{"formula": "InBP₂", "sg": "C2/m, No. 12", "xc": "DFT-PBE", "remark": "doubtful: the result may have an error that comes from the set-up or the analysis", "mean distance from the In site to its first shell of neighbours [Å]": 2.407}
{"formula": "In₆ClBr₅", "sg": "C2/m, No. 12", "xc": "DFT-r2SCAN", "mean distance from the In site to its first shell of neighbours [Å]": 3.597}
{"formula": "In₂NP", "sg": "Cm, No. 8", "xc": "DFT-PBEsol", "remark": "doubtful: the result may have an error that comes from the set-up or the analysis", "mean distance from the In site to its first shell of neighbours [Å]": 2.319}
{"formula": "BiIn3SeTe5", "sg": "Cm", "xc": "PBE+D3(BJ)", "mean distance from the In site to its first shell of neighbours [Å]": 3.011}
{"formula": "In₄NP₂As", "sg": "Amm2, No. 38", "case": "at a pressure of 8 GPa", "xc": "DFT-PBEsol", "remark": "doubtful: the result may have an error that comes from the set-up or the analysis", "mean distance from the In site to its first shell of neighbours [Å]": 2.365}
{"formula": "YScInN3", "sg": "Pm", "xc": "DFT-r2SCAN", "mean distance from the In site to its first shell of neighbours [Å]": 2.362}
{"formula": "In₄PO₄Cl", "sg": "C2/m, No. 12", "xc": "DFT-PBE", "mean distance from the In site to its first shell of neighbours [Å]": 2.210}
{"formula": "GaInO₃", "sg": "Cm, No. 8", "xc": "DFT-PBE", "mean distance from the In site to its first shell of neighbours [Å]": 2.132}